Calculated properties

formula	case	functional	remark	Ru 3d5/2 core-level binding energy relative to EF (calibrated against one experimental peak) [eV]	ΔEB(Ru 3d5/2) relative to the substrate line [eV]
Ru(0001)-(2×2) with 0.25 ML of O in hcp sites	surface Ru atom (bonded to 9 Ru, and to F of the adsorbate; 1.2 Å below the adsorbate-free surface's top heavy atom) beside intact adsorbed CH3F, 0.99 nm⁻² coverage	RPBE ΔSCF on r2SCAN+rVV10 geometries	its lab check passed, but had no case like this	279.62	-0.37